DFT results

amorphous SiO2 with 4.1 OH per nm², reaction APTES → C9H22NO3Si* + H* (by N-H scission, opening one of the surface's Si-O bonds; APTES = (3-aminopropyl)triethoxysilane), 1.45 nm² cell, gas at 10 Pa
functional: transition-state theory on rev-vdW-DF2//r²SCAN+rVV10
remark: this method missed its lab check on sticking probabilities; a lower path may exist; one patch of a glass that a learned potential made; the slab has a lower form; with estimated vibrations
log10 of the first-order rate constant for reaction of the adsorbed species, in s⁻¹, at 250 °C: 0.7